We ran r2SCAN on Hᵢ migration in zinc-blende CdTe (charge state +1) (remark: this method missed its lab check) and found that its migration energy Em for 3D transport is 0.55 eV. We ran HSE06 on Coᵢ migration in rutile O₂Sn (charge state +2, unpaired electrons: 3) (remark: this method missed its lab check) and found that its migration barrier along [0 0 1] is 0.23 eV. When Clᵢ migration in bixbyite In₂O₃ (Ia-3) (charge state -1) is calculated with HSE06, the migration barrier for 3D percolation is 2.02 eV. We ran r2SCAN on vacancy-mediated N diffusion on the O sublattice in polar orthorhombic HfO₂ (Pca2₁) (charge state -1) (remark: The program warned of excitonic_instability at the lowest form or on the highest hop, so an electronic state may not be the lowest; At the highest saddle the closed shell isn't the lowest electronic state; If the spin changes on the way, to 2 unpaired electrons, the barrier in HSE06 could be as low as 3.03 eV) and found that its migration barrier along [0 0 1] is 2.97 eV, its energy at the top of the highest solute-atom jump is 2.90 eV, its upper bound to the energy barrier for 2D migration in the (0 1 0) plane is 3.06 eV and its upper limit of the migration energy for three-dimensional diffusion is 3.26 eV. We ran RPA+ on HSE06's orbitals on Agᵢ migration in monoclinic O₂Zr (charge state +2, unpaired electrons: 1) (remark: this method missed its lab check) and found that its migration energy Em for 3D transport is 2.80 eV. We ran r2SCAN on a learned potential's paths on F vacancy migration in cubic CaF₂ (Fm-3m) (ion charge: -1, path: the easiest) and found that its Em is 0.28 eV. We ran r2SCAN on O migration by the vacancy mechanism in TiC (Fm-3m) (rock-salt, on C's site, paired with a vacancy of C) and found that its migration barrier for 3D percolation is 3.31 eV and its energy at the top of the highest solute-atom jump is 3.31 eV. We ran r2SCAN on Clᵢ migration in wurtzite BeO (charge state -1) (remark: this method missed its lab check) and found that its migration energy Em for 3D transport is 2.04 eV.